gas-phase reaction CoCp(CO)(N2) → CoCp(N2) + CO by PBE0-D3(BJ) (remark: a ground state's spin is unsure) => Co-C distance to the leaving ligand in the reactant 1.730 Å, total Wiberg-Mayer bond order to the leaving ligand 0.99, relaxed force constant of the bond that breaks 339 N/m, Bader charge on the leaving ligand in the reactant -0.21 e, electronic dissociation energy to unrelaxed fragments 146 kJ/mol
amorphous In-Ga-Zn-O (In:Ga:Zn = 2:1:1), O atom (of a hydroxyl; neighbours In at 2.07 Å (which has 5 O), Zn at 2.15 Å (4 O); H at 0.976 Å; 0.98 Å from the defect) at an O vacancy holding two H (charge +2; as one H on metal and a hydroxyl; the missing O was bonded to 2 In and 2 Zn; nearest metals Zn at 1.9 Å, In at 2.2 Å, In at 2.2 Å, Zn at 2.6 Å and Zn at 3.5 Å) by r²SCAN ΔSCF (remark: a learned potential made the glass; without the cell's charged background, about 0.2 eV higher per unit of positive charge) => core-level O 1s binding-energy shift (relative to its element's mean in the defect-free film) 1.20 eV
In at the Σ9 (114)[1-10] symmetric tilt grain boundary in bcc Mo, substituting for Mo 1.5 Å from the boundary plane, one solute atom per 0.84 nm² by r2SCAN (remark: this method missed its lab check) => segregation energy from a substitutional site in bulk Mo (negative if bound) -0.16 eV
nitrogen-containing SiO₂ on the (001) surface of silicon, N dangling bond (backed by two Si) with Se in place of the N (charge 0; 2.1 Å into the amorphous SiO2 from the interface; nearest its centre are Se at 0.0 Å, Si at 2.2 Å and Si at 2.2 Å) in a stack by PBEsol on HSE06 geometries (remark: atoms' shifts narrowly missed their lab check; one small model of the interface) => initial-state Si 2p binding-energy shift caused by the defect (mean over 2 atoms 2.2 Å from the defect's centre) 0.30 eV, initial-state O 1s binding-energy shift caused by the defect (one atom 3.0 Å from the defect's centre, the 3rd highest in value of 3 sorts there) -0.17 eV, initial-state O 1s binding-energy shift caused by the defect (one atom 3.0 Å from the defect's centre, the 2nd highest in value of 3 sorts there) -0.01 eV, initial-state O 1s binding-energy shift caused by the defect (one atom 3.0 Å from the defect's centre, the highest in value of 3 sorts there) 0.14 eV, initial-state O 1s binding-energy shift caused by the defect (one atom 3.1 Å from the defect's centre, the lower in value of 2 sorts there) -0.10 eV, initial-state O 1s binding-energy shift caused by the defect (one atom 3.1 Å from the defect's centre, the higher in value of 2 sorts there) 0.06 eV
gas-phase DEA channel HfF₄(thf) + e⁻ → F⁻ + HfF₃(thf), thf: tetrahydrofuran by ωB97M-V//ωB97X-D3(BJ) (remark: not checked against measurements) => thermochemical threshold energy at 0 K 3.70 eV
diamond cubic Si, interstitial calcium (Caᵢ), in its lowest form at each charge by DD-r²SCAN => lowest principal value of the elastic dipole (positive if it expands the crystal) (charge +1, Fermi level at the valence band top) 13.1 eV, middle principal value of the elastic dipole (positive if it expands the crystal) (charge +1, Fermi level at the valence band top) 13.4 eV, highest principal value of the elastic dipole (positive if it expands the crystal) (charge +1, Fermi level at the valence band top) 13.4 eV
amorphous Si3N4 with 4.3 NH2 and 4.3 NH per nm², carrying the product of N-H* + RuCp2 → N-Ru(C5H5)* + CpH, reaction Ru(C5H5)* + H2 → RuH* + CpH, 1.16 nm² cell, gas at 10 Pa by transition-state theory on HSE06-D3(BJ)//r²SCAN+rVV10 (remark: not checked against measurements; from a constrained structure, not a true saddle; its edge-sharing tetrahedra may be unusually reactive; one patch of a glass that a learned potential made; the reference surface relaxed to a lower form; the slab has a lower form; the surface rearranged as it relaxed; with estimated vibrations) => log10 of the net rate per site in s⁻¹, ignoring competing reactions (150 °C) -26.1, log10 of the net rate per site in s⁻¹, ignoring competing reactions (250 °C) -19.8, log10 of the net rate per site in s⁻¹, ignoring competing reactions (350 °C) -15.5, log10 of the net rate per site in s⁻¹, ignoring competing reactions (450 °C) -12.5
In-Ga-O in the amorphous phase (In:Ga at. ratio 1:5), O atom (bonded to 3 Ga; 2.71 Å from the defect) at an O vacancy holding one H (charge -1; as H on metal; the missing O was bonded to 3 Ga; nearest metals Ga at 1.8 Å, Ga at 1.9 Å, Ga at 2.2 Å, Ga at 3.3 Å and Ga at 3.9 Å) by HSE06 on r²SCAN geometries (remark: such values missed their lab check; a learned potential made the glass; metals trap two of the electrons, and in HSE06 such forms are almost never as stable as charge +1) => quadrupole coupling C_Q of ¹⁷O 5.46 MHz
gaseous SnH2(NHMe2)⁻, doublet, in loosely held pieces, anion of: (dimethylamine)dihydridotin by ωB97X-D3(BJ) => shortest Sn-H distance 1.803 Å, Sn-N distance 4.125 Å
In-Ga-O in the amorphous phase (In:Ga at. ratio 1:1), nearest metal to an H on metal at an O vacancy holding one H (charge +1) by LAK ΔSCF on r²SCAN geometries (remark: not checked against measurements; a learned potential made the glass; without the cell's charged background, about 0.2 eV higher per unit of positive charge; some sites include a lasting rearrangement of the glass) => core-level Ga 2p binding-energy shift (relative to its element's mean in the defect-free film, mean over 8 sites where that is Ga) 0.04 eV, core-level Ga 2p binding-energy shift (relative to its element's mean in the defect-free film, lowest of 8 sites where that is Ga) -0.26 eV, core-level Ga 2p binding-energy shift (relative to its element's mean in the defect-free film, highest of 8 sites where that is Ga) 0.27 eV, core-level Ga 2p binding-energy shift (relative to its element's mean in the defect-free film, mean over the 4 sites where it's bonded to 3 O and 1 H) -0.01 eV, core-level Ga 2p binding-energy shift (relative to its element's mean in the defect-free film, mean over the 4 sites where it's bonded to 4 O and 1 H) 0.08 eV, core-level In 3d binding-energy shift (relative to its element's mean in the defect-free film, mean over 4 sites where that is In) 0.09 eV
reaction Ni(acac)2* → Ni(CH3C(O)CC(CH3)O)(acac)* + H* on Al/Ni-terminated NiAl(110) precovered with 12.2 Al per nm², 1.64 nm² cell, acac: acetylacetonate by harmonic transition-state theory on r²SCAN+rVV10//rev-vdW-DF2 (remark: the same calculation in rev-vdW-DF2 missed its lab check on clean surfaces' barriers; may be too fast, as any rise to the separated fragments isn't counted) => log10 of the reaction probability per collision from the gas (300 °C) 0.0
a C vacancy near the interface of SiO2 on the polar faces of 4H-SiC, 5.8 Å into the 4H-SiC from interface 2, the C face, (000-1), of 4H-SiC against SiO2, at a site bonded to 4 Si, Fermi level at the VBM of 4H-SiC, against graphite by HSE06 (remark: one site in one model; not checked against measurements) => formation energy (charge +2) 1.65 eV, formation energy (charge +1) 3.24 eV, formation energy (charge 0) 4.92 eV, formation energy (charge -1) 7.65 eV, formation energy (charge -2) 10.31 eV
dissociative electron attachment to gas-phase BFCl yielding Cl⁻ and BF by CCSD(T)//ωB97X-D3(BJ) (remark: not checked against measurements) => thermochemical threshold energy at 0 K -0.82 eV
Al–Sb bond oxidation in Al(OH)₂(H₂O)-SbH₂ (AlSb cluster model) by aqueous Br₂, 3 further explicit waters, etchant at 1 mol/L, one-step oxidation by r²SCAN-D4/SMD//B3LYP-D4 (remark: this method missed its lab check; the change with temperature is unreliable; the metal has fewer neighbors than in many solids, so may react far more easily than its film; the metal may hold too few waters; ωB97M-V's barriers on metals are below measured ones) => log10 of the Eyring rate per bond in s⁻¹ (80 °C, 1 mol/L of etchant) 7.4
Ga₂O₃ with an amorphous structure, O atom (neighbours Ga at 1.86 Å (which has 5 O), Ga at 1.89 Å (4 O), Ga at 1.91 Å (5 O); 2.31 Å from the defect) at an O vacancy (charge +2; the missing O was bonded to 4 Ga; nearest metals Ga at 1.9 Å, Ga at 2.1 Å, Ga at 2.4 Å, Ga at 2.6 Å and Ga at 3.1 Å), 1 eV broadening, energy scale calibrated to ZnO's measured peak by r²SCAN with a full core hole (remark: not checked against measurements; a learned potential made the glass) => peak cross-section of the O K-edge absorption (1st of 2 peaks) 1.40 Mb, peak cross-section of the O K-edge absorption (2nd of 2 peaks) 0.85 Mb
GaInZnO₄ in R3m, nitrogen at the oxygen position (N_O), ordered model, (3 Ga + 1 Zn)-coordinated O site, neutral, 1 unpaired electron, 1e20 defects/cm³, averaged over directions by PBEsol (partly with r²SCAN force constants) + T-matrix and Boltzmann transport (remark: the same calculation in r2SCAN missed its lab check; leaves out scattering by the defect's spin or reorientation; the real, disordered material conducts heat much less well) => lattice thermal conductivity at 300 K (free paths limited by boundaries to 20 nm) 5.34 W/(m K), lattice thermal conductivity at 300 K (free paths limited by boundaries to 100 nm) 9.49 W/(m K), lattice thermal conductivity at 300 K (free paths limited by boundaries to 1000 nm) 16.0 W/(m K)
211 MAX phase AlTi₂C by r2SCAN (remark: not checked against measurements) => ballistic conductance per area (across the (0001) plane) 0.182 ×10¹⁵ S/m², ballistic conductance per area (across the (10-10) plane) 0.542 ×10¹⁵ S/m², ballistic conductance per area (across the (11-20) plane) 0.520 ×10¹⁵ S/m², ballistic conductance per area (across the (10-11) plane) 0.538 ×10¹⁵ S/m², ballistic conductance per area (mean over all planes) 0.453 ×10¹⁵ S/m²
Al₃Os₂ in I4/mmm, osmium antisite on the aluminum site paired with aluminum interstitial, lowest such form found by r²SCAN + dilute-defect thermodynamics with r²SCAN vibrations (remark: not checked against measurements; uses lower magnetic states in which it wasn't relaxed) => log10 of the equilibrium concentration per lattice site at 400 °C (stoichiometric crystal) -48.9, log10 of the equilibrium concentration per lattice site at 400 °C (0.2 at.% excess Al) -53.8, log10 of the equilibrium concentration per lattice site at 400 °C (0.2 at.% excess Os) -44.0
gaseous BMe3(NH3), name: amminetrimethylboron by binary-encounter-Bethe (BEB) theory on Hartree-Fock orbitals with an ωB97M-V threshold (remark: not checked against measurements) => total electron-impact ionization cross section at 70 eV 14.8 Å², total electron-impact ionization cross section at 100 eV 14.3 Å², total electron-impact ionization cross section at 200 eV 11.2 Å², total electron-impact ionization cross section at 500 eV 6.48 Å², total electron-impact ionization cross section at 1000 eV 3.91 Å²
adsorbed PH₃ on Al/Co-terminated CoAl(110) by r²SCAN+rVV10//rev-vdW-DF2 (remark: the same calculation in rev-vdW-DF2 missed its lab check; the slab's lower magnetic state isn't used) => adsorption energy (negative if bound) -1.93 eV
RuAl (CsCl prototype), Σ3 (111)[11̄0] symmetric tilt grain boundary, Ru on Al site, one antisite atom per 0.62 nm² by r2SCAN (remark: not checked against measurements) => segregation energy from a substitutional site in bulk RuAl (negative if bound) (most stable site) -0.34 eV
amorphous In-Zn oxide (In:Zn = 1:2), O atom (bonded to 2 In and 2 Zn; 3.21 Å from the defect) at an O vacancy (charge 0; the missing O was bonded to 4 In; nearest metals In at 1.7 Å, In at 1.8 Å, In at 2.5 Å, Zn at 2.9 Å and In at 2.9 Å) by LAK on r²SCAN geometries (remark: such values missed their lab check; a learned potential made the glass; includes a lasting rearrangement of the glass) => quadrupole coupling C_Q of ¹⁷O 2.20 MHz
clean TiN (100) facet, WOCl4 adsorbed, 1.16 nm² cell by transition-state theory on r²SCAN+rVV10 (remark: not checked against measurements) => Arrhenius activation energy of molecular desorption (250 °C) 4.99 eV, log10 of the prefactor of molecular desorption in s⁻¹ (250 °C) 18.6, log10 of the rate constant of molecular desorption in s⁻¹ (150 °C) -40.9, log10 of the rate constant of molecular desorption in s⁻¹ (250 °C) -29.5, log10 of the rate constant of molecular desorption in s⁻¹ (350 °C) -21.8, log10 of the rate constant of molecular desorption in s⁻¹ (450 °C) -16.2
cubic BAs in F4̄3m, hydrogen at the arsenic position (H_As), charge -1, 1 unpaired electron, H relaxed off the site, no free-carrier scattering by r²SCAN + T-matrix and Boltzmann transport (remark: this method missed its lab check on dopants that give free carriers; leaves out scattering by the defect's spin or reorientation) => threshold defect concentration (lowering the lattice thermal conductivity at 300 K by 10%) 3.3e+17 cm⁻³, threshold defect concentration (lowering the lattice thermal conductivity at 300 K by 50%) 3.3e+18 cm⁻³